First-principles data

When InHgO in Cmme (at 9 GPa) is calculated with GGA-PBEsol (remark: doubtful), the mean distance from the Hg site to its 2 nearest neighbours is 2.165 Å.